At the WC level, LiC₆ in P6/mmm, hexagonal shows a density of states within about 0.2 eV of the Fermi energy of 0.161 states/eV per atom.
At the DFT (PBEsol) level, a V_O⁰ center (site 3 of 5) in Lu₂AlNbO₇ in Cm, monoclinic (33-atom simulation cell, with respect to the elemental phases) shows a defect formation enthalpy ΔHf of 6.18 eV.
At the DFT (r2SCAN) level, a neutral Tl interstitial in AgTlSnF6 in P312 (27-atom cell) shows a net μ_spin per cell of 0.999 Bohr magnetons and a maximum spin magnetic moment on a single atom of 0.200 Bohr magnetons.
At the DFT (PBEsol) level, an Au_Zn center in ZnN₆ in C2, monoclinic (with 12.5% gold) (remark: doubtful: the cell isn't fully relaxed) shows a net μ_spin per cell of 1 Bohr magnetons and a maximum spin magnetic moment on a single atom of 0.345 Bohr magnetons.
At the HISS level, Cd₃Al₂GaBi₃Te₃ in Cm, monoclinic shows a calculated bandgap of 0.55 eV.
According to DFT (PBEsol), the (001) surface of Ca8Mg2Rh in C2/m (6.7 Å film) has a work function φ of 3.06 eV.
According to DFT (r2SCAN), a neutral Cs vacancy in Cs2CaMnF6 in Fm-3m (30-atom cell) has a mean outward NN displacement Δr around the defect of 0.042 Å and a largest displacement of a host atom of 0.160 Å.
At the BEEF-vdW level, the (100) surface of CaTaIr in P4/nmm (11.1 Å film) (remark: doubtful: it includes the strain energy of another functional's geometry) shows a specific surface energy of 1.56 J m⁻².
According to r2SCAN+SOC, the LaYBiTe(112̄0) surface in R3m, rhombohedral (9.0 Å thick film) has a calculated bandgap of 0.00 eV.
At the N12 level, a neutral Ir vacancy in SrIr2In9 in P6/mmm (36-atom cell) shows a density of states within about 0.4 eV of the Fermi energy of 0.372 states/eV per atom.
According to r2SCAN-L, Zr₃Zn₃N in Fd3̄m, cubic (remark: doubtful: it includes the strain energy of another functional's geometry) has an E_f of -0.81 eV/atom.
At the DFT (PBEsol) level, the Sc₂CoSiGe(010) surface in C2/m, monoclinic (7.9 Å thick film) shows a specific surface energy of 2.15 J m⁻².
According to r2SCAN+rVV10, Ba₅AuAg₄ in P4/mmm, tetragonal has a density of states within about 0.2 eV of the Fermi energy of 0.845 states/eV per atom.
At the TASK level, a Ni_Rh center in NaRhSe₂ in R3̄m, rhombohedral (substituted fraction x = 1/7) shows a net μ_spin per cell of 0.996 Bohr magnetons and a maximum spin magnetic moment on a single atom of 0.902 Bohr magnetons.
According to DFT (r2SCAN), a V_As⁰ center (site 3 of 6) in In₅GaAs₆ in P3m1, trigonal (36 atoms/cell) has a mean outward NN displacement Δr around the defect of -0.221 Å and a largest displacement of a host atom of 0.403 Å.
According to DFT (PBEsol), a neutral Sc vacancy (next to 8 In and 4 Sc) in Sc3In2Al in P4/mmm (24-atom cell, from the pure elements) has a defect formation enthalpy ΔHf of 1.45 eV.
At the DFT (r2SCAN) level, IrAgCu₆ in P4/mmm, tetragonal shows a lattice parameter along the a axis of 3.697 Å and a lattice parameter c of 7.367 Å.
According to DFT (PBEsol), CaZn₂GaSi in I4̄m2, tetragonal has an E_f of -0.30 eV/atom.
At the DFT (PBEsol) level, W substituting for Cr in VCr4Al in F-43m (1 in 16) shows a density of states within about 0.4 eV of the Fermi energy of 0.612 states/eV per atom.
At the GAM level, the (010) surface of ScAgSnS3 in Cmcm (6.8 Å film) shows a conduction band minimum below the vacuum level of 3.37 eV.
At the r2SCAN+SOC level, TiWP2 in P-3m1 shows a density of states within about 0.2 eV of the Fermi energy of 0.386 states/eV per atom and a mean carrier speed at the Fermi energy of 3.136 10⁵ m/s.
According to DFT (r2SCAN), the body-centered cubic Au(311) surface (12.2 Å thick film) has a density of states within about 0.2 eV of the Fermi energy of 0.265 states/eV per atom.
At the DFT (PBEsol) level, the LuHOSe(010) surface in P2₁/m, monoclinic (5.8 Å thick film) shows a conduction band minimum below the vacuum level of 2.60 eV.
According to HSEsol, Mg₈PdAu₂ in Immm, orthorhombic has a calculated bandgap of 0.00 eV.